Calculations on tetragonal PPd5Ti (P4/mmm) with DFT-LDA yield a theoretical band gap of 0.00 eV. Calculations on CsRbNa2S2 (P4mm) with AM05 yield a theoretical band gap of 2.38 eV. Calculations on tetragonal Cu2HfSe4Zn (I-4) with DFT-LDA yield a theoretical band gap of 1.00 eV. Measurements on unstrained Sb2SnZn (chalcopyrite, I-42d) find a band gap of 0.4 eV (298 K). Calculations on tetragonal Sb2SnZn (I-42d) (-1% [110] uniaxial strain) with SOGGA yield a theoretical band gap of 0.00 eV. With HSE06 hybrid DFT, we obtain for tetragonal HIRb2 (P4/mmm) a theoretical band gap of 3.70 eV. Calculations on rhombohedral ordered Ge0.5Si0.5C (R3m) ([1-100]–[0001] shear strain: +3.6%) with DFT-LDA (remark: doubtful: the gap is so narrow that the bands may be crossed or inverted) yield a theoretical band gap of 0.06 eV. With MN12-SX, we obtain for tetragonal MoPbSe4 (I41/a) a theoretical band gap of 0.94 eV. With vdW-DF3-opt1, we obtain for monoclinic GeO4Sr2 (P21/m) (2 GPa) a theoretical band gap of 3.79 eV.